First-principles data

According to HISS, a (11-20) slab of BaThSb₂ (#166) (slab thickness = 11.5 Å) has an electron affinity (EA) of 3.34 eV.
At the HSE06 level, the (100) surface of In2Ga3Sb5 (I-4m2) (6.7 Å film) shows an electron affinity (EA) of 4.36 eV.
At the rSCAN level, an ultrathin sheet of ordered WSe₁.₅Te₀.₅ (remark: doubtful) shows an electron affinity (EA) of 5.16 eV.
According to r²SCAN, the (010) surface of Cs2GeSeTe (P21/m) (8.8 Å film) has an electron affinity (EA) of 2.09 eV.
According to GGA-PBEsol, a (110) surface slab of ordered GaP₀.₅As₀.₅ (thickness of about 10 Å, with substitution of the outermost As by N) (remark: doubtful: the cells may differ in a second way, such as a distortion that only some of them made, so their differences needn't come from the stated change) has an electron affinity (EA) of 4.50 eV.
At the r²SCAN level, a (110) slab of SrScCuTe₃ (#63) (slab thickness = 4.0 Å) shows an electron affinity (EA) of 3.79 eV.
According to HSE06, a (100) slab of ordered MgS₀.₈Se₀.₂ (#139) (slab thickness = 3.7 Å) has an electron affinity (EA) of 3.03 eV.
According to SCAN+rVV10, a (001) slab of Ga₂Al₅N₇ (#12) (slab thickness = 12.8 Å) has an electron affinity (EA) of 3.31 eV.